First-principles data

| Formula | System | Functional | Result |
|---|---|---|---|
| m-HfO2 | W–Y complex (W_{Hf}–Y_{Hf}), charge -1, spin 1, about C1 symmetry, nucleus: Hf with 7 O at 2.04 to 2.23 Å, 3.4 Å from the atom with the most spin | HSE06 | ∫(ρ↑ − ρ↓) dV over the atom's Voronoi cell 0.003 electrons; d contribution to the site's PAW-sphere spin magnetisation 0.002 electrons |
| 4H-SiC | Pt on the Si site (Pt_{Si}), 4H polytype, charge +1, spin 1/2, on the hexagonal site of Si, about Cs symmetry, nucleus: Pt with 4 C at 2.01 to 2.07 Å, part of the defect and with the most spin | HSE06 | ∫(ρ↑ − ρ↓) dV over the atom's Voronoi cell 0.301 electrons; integrated s spin density inside the atomic PAW sphere -0.002 electrons; PAW-sphere p spin population of the atom 0.030 electrons; d contribution to the site's PAW-sphere spin magnetisation 0.190 electrons |